KVO$_{2}$(SO$_{4}$)·H$_{2}$O (11$\bar{2}$) surface (space group P2$_{1}$/c)
functional: DFT (r2SCAN)
surface energy: 0.27 J/m2

Mn3O4 (space group I41/amd)
functional: DFT (r2SCAN)
net moment: 0.00 μB/atom
experiment: saturation moment per atom = 0.264 μB (body-centred tetragonal, 0 K)

Ga$_{3}$O$_{3}$N (02$\bar{2}$1) surface (space group R$\bar{3}$m)
functional: r²SCAN+rVV10
surface energy: 1.90 J/m2

LiCd2InS4 (space group Cm)
functional: a model fitted to full electron-phonon transport (PBEsol, on bands fitted to HSE06's)
peak power factor with electrons: 3.4 μW/(cm K²)

Ti$_{5}$Nb$_{3}$ (space group P4/mmm)
functional: DFT (r2SCAN)
shear modulus: 20 GPa
Young's modulus: 56 GPa

ZnGeAsP (space group I212121)
functional: an optimally tuned hybrid with spin-orbit coupling
theoretical band gap: 1.63 eV

BaAg$_{2}$GeS$_{4}$ (001) surface (space group I$\bar{4}$2m)
functional: DFT (r2SCAN)
surface energy: 0.35 J/m2

Bi$_{24}$O$_{33}$(AsO$_{4}$)$_{2}$ (011) surface (space group P222)
functional: DFT (r2SCAN)
surface energy: 0.53 J/m2

CdGa$_{4}$P$_{4}$S (11$\bar{2}$6) surface (space group R3m)
functional: DFT (r2SCAN)
surface energy: 0.91 J/m2

strontium tellurate (space group Pbcn)
functional: DFT (r2SCAN)
net moment: 0.00 μB/atom

ScMg$_{2}$Sn (space group I4/mmm)
functional: r²SCAN+rVV10, for the best-conducting or the mean polarisation
energy of the lowest plasmon for the best-conducting or the mean polarisation: 13.16 eV

K$_{2}$Pb$_{2}$Ge$_{2}$O$_{7}$ (space group P$\bar{3}$)
functional: r²SCAN+rVV10
net moment: 0.00 μB/atom

Hf$_{2}$Sn (space group Pnma)
functional: r²SCAN+rVV10
width of the hyperbolic range of photon energy: 0.00 eV
chroma C*: 3
lightness L*: 77
redness a*: 0.00
yellowness b*: 3
least plasma energy over polarisations: 2.01 eV

RbPSe$_{3}$ (space group P3$_{1}$21)
functional: r²SCAN's bands fitted to HSE06's (with spin-orbit coupling)
band gap of the bands used, in HSE06 with spin-orbit coupling: 1.90 eV

wurtzite-derived Zn$_{2}$PN$_{3}$
functional: AMSET without the carriers' screening of phonons (r²SCAN's bands fitted to HSE06's, with spin-orbit coupling)
mobility of electrons at 600 K by AMSET: 49 cm²/(V s)
peak power factor with electrons at 600 K by AMSET: 3.1 μW/(cm K²)
Seebeck coefficient with 10¹⁹ electrons per cm³ at 600 K by AMSET: -218 μV/K
peak figure of merit with electrons at 600 K for an assumed lattice: 0.16
mobility of electrons at 600 K by AMSET along the second-best axis: 52 cm²/(V s)
rate at which polar phonons scatter electrons in the pure crystal at 600 K: 93.0 per ps

Li3LuCl6 (space group C2)
functional: DFT (r2SCAN)
energy of formation: -2.27 eV/atom

dihafnium selenide (space group P$\bar{3}$m1)
functional: DFT (r2SCAN)
energy of formation: -0.86 eV/atom

Y$_{2}$Ga$_{3}$ (space group Cmcm)
functional: DFT (r2SCAN)
remark: the magnetic order is undecided
largest atomic moment: 0.10 μB
magnetisation: 0.03 T
size of the spin polarisation at Fermi level: 11 %

HfSi$_{2}$O$_{6}$ (space group C2/c)
functional: DFT (r2SCAN)
density: 4.66 g/cm³
energy above competing phases: 78 meV/atom
cohesive energy: 6.87 eV/atom

LiErS$_{2}$ (space group R$\bar{3}$m)
functional: harmonic phonons in HSE06 (as a correction to r²SCAN's)
mean phonon frequency by HSE06: 190 cm⁻¹
zero-point energy by HSE06: 35.4 meV per atom
lowest phonon among the waves that double the cell (negative if imaginary) by HSE06: 36 cm⁻¹
top of the phonon spectrum by HSE06: 364 cm⁻¹
root-mean-square displacement of Li along one axis at 0 K by HSE06: 0.117 Å
mean force constant of Li by HSE06: 16 N/m

Mg5NiO6 (space group C2/m)
functional: HSE06, on the structure from r²SCAN
electronic permittivity: 3.24

CaZn$_{4}$O$_{5}$ (space group P3m1)
functional: DFT (r2SCAN)
volume: 12.8 Å³/atom

Ti$_{2}$ZnN (space group Cmcm)
functional: r²SCAN, for the best-conducting or the mean polarisation
remark: above a zero of ε1 at 1.34 eV that is too damped to count
energy of the lowest plasmon for the best-conducting or the mean polarisation: 15.73 eV

V$_{3}$GaC (space group Cmcm)
functional: DFT (r2SCAN)
phonon-limited resistivity at 300 K along the best direction: 59.23 μΩ cm

Ti(SeO$_{3}$)$_{2}$ (space group P2$_{1}$/c)
functional: hybrid DFT (HSE06)
theoretical band gap: 4.30 eV

Ag$_{3}$ZnIn (201) surface (space group P$\bar{1}$)
functional: DFT (r2SCAN)
surface energy: 0.74 J/m2

sulvanite Cu$_{3}$NbTe$_{4}$ (space group P$\bar{4}$3m)
functional: an optimally tuned hybrid (PBE-based, with a spin-orbit correction)
theoretical excess of the least direct gap over the band gap, by the optimally tuned hybrid: 0.57 eV

AuTlSb (space group Pna2$_{1}$)
functional: DFT (r2SCAN)
bulk modulus: 56 GPa

Ra$_{4}$MnTiO$_{8}$ (space group Cmmm)
functional: r²SCAN+U
energy of formation: -2.82 eV/atom

HgZnSeS (space group R3m)
functional: AMSET without the carriers' screening of phonons (r²SCAN's bands fitted to HSE06's, with spin-orbit coupling)
share of polar phonons in the pure crystal's scattering of holes at 600 K: 94 %
ratio of the best axis's peak power factor with holes at 600 K by AMSET to the worst axis's at that doping: 1.1
peak power factor with holes at 600 K by AMSET along the best axis: 14.3 μW/(cm K²)
conductivity with 10¹⁹ holes per cm³ at 600 K by AMSET: 16 S/cm
mobility with 10¹⁹ holes per cm³ at 600 K by AMSET: 10 cm²/(V s)

CaVOS$_{2}$ (space group C2/m)
functional: r²SCAN+rVV10
energy of formation: -2.06 eV/atom

chromium aluminum carbide MAX phase (10$\bar{1}$0) surface
functional: DFT (r2SCAN)
surface energy: 1.99 J/m2